amorphous-phase InGaZnO4, O atom (bonded to 3 In and 1 Zn; 2.80 Å from the defect) at an O vacancy holding two H (charge +2; as one H on metal and a hydroxyl; the missing O was bonded to 3 In and 1 Ga; nearest metals In at 2.1 Å, In at 2.2 Å, Ga at 2.3 Å, In at 2.4 Å and Ga at 3.4 Å) by r²SCAN (remark: such values missed their lab check; a learned potential made the glass; the sign means little, as η is near 1) → quadrupole coupling C_Q of ¹⁷O 1.04 MHz, field-gradient asymmetry η 0.99